DFT results

Crystal; Space group; Case; Functional; Remark; Result
Al6InSb7; P6_3, hexagonal; interstitial H atom; r2SCAN+rVV10, against HSE06's band edges; -; "defect donor level below the conduction band edge 1.10 eV; defect acceptor level above the valence band edge 0.41 eV; deepest defect level measured from the nearest band edge 0.41 eV; E_f(H_i⁺, EF = E_VBM) 1.47 eV"
InBO3; C2; interstitial H; r2SCAN, against HSE06's band edges; -; "defect donor level below the conduction band edge 0.69 eV; defect acceptor level above the valence band edge 3.94 eV; deepest defect level measured from the nearest band edge 0.69 eV; H⁺ interstitial formation energy at the top of the valence band (chemical potential from H2 gas) -1.92 eV"
Sr4Sb2O; I-42d; interstitial H; r2SCAN, against HSE06's band edges; -; "defect donor level below the conduction band edge 0.57 eV; deepest defect level measured from the nearest band edge 0.56 eV; defect acceptor level above the valence band edge 0.56 eV; E_f(H_i⁺, EF = E_VBM) 0.52 eV"
ordered Ga0.75Al0.25Sb0.25As0.75; Pmm2, orthorhombic; interstitial H atom; r2SCAN, against HSE06's band edges; -; "defect donor level below the conduction band edge 0.65 eV; defect acceptor level above the valence band edge 0.43 eV; deepest defect level measured from the nearest band edge 0.43 eV; E_f(H_i⁺, EF = E_VBM) 1.60 eV"
ordered Hf0.5Zr0.5O2; P2_1, monoclinic; interstitial Ag atom; r2SCAN, against HSE06's band edges; -; "defect donor level below the conduction band edge 1.45 eV; defect acceptor level above the valence band edge 4.26 eV; deepest defect level measured from the nearest band edge 1.45 eV"
benitoite-type BaSi4O9; -; interstitial H atom; r2SCAN, against HSE06's band edges; -; "defect donor level below the conduction band edge 2.10 eV; deepest defect level measured from the nearest band edge 2.10 eV; defect acceptor level above the valence band edge 4.09 eV; H⁺ interstitial formation energy at the top of the valence band (chemical potential from H2 gas) -1.57 eV"
monoclinic WCaSr2O6; -; interstitial Ru atom; r2SCAN, against HSE06's band edges; -; "defect donor level below the conduction band edge 1.38 eV; deepest defect level measured from the nearest band edge 2.26 eV"
InCdCl3; Pnma, orthorhombic; substitutional Na impurity at the Cd site; r2SCAN+rVV10, against HSE06's band edges; -; "defect donor level below the conduction band edge 2.13 eV; dopant acceptor level above the VBM 0.93 eV; deepest defect level measured from the nearest band edge 0.93 eV"
ordered AcGa0.5Al0.5O3; Fm-3m, cubic; substitutional vanadium impurity at the Ga site; r2SCAN, against HSE06's band edges; -; "defect donor level below the conduction band edge 2.56 eV; defect acceptor level above the valence band edge 4.24 eV; deepest defect level measured from the nearest band edge 2.56 eV"
Ba4Ca8H21F3; P-62m; Na on Ca's site; r2SCAN, against HSE06's band edges; -; "defect donor level below the conduction band edge 1.76 eV; defect acceptor level above the valence band edge 2.14 eV; deepest defect level measured from the nearest band edge 1.76 eV"
CF2; Pnma; interstitial H; r2SCAN+rVV10, against HSE06's band edges; -; "defect donor level below the conduction band edge 5.45 eV; defect acceptor level above the valence band edge 4.27 eV; deepest defect level measured from the nearest band edge 2.65 eV"
Tm2SiO5; P2_1/c, monoclinic; interstitial Cu atom; r2SCAN, against HSE06's band edges; 4f levels left out; "defect donor level below the conduction band edge 1.75 eV; defect acceptor level above the valence band edge 4.76 eV; deepest defect level measured from the nearest band edge 1.82 eV"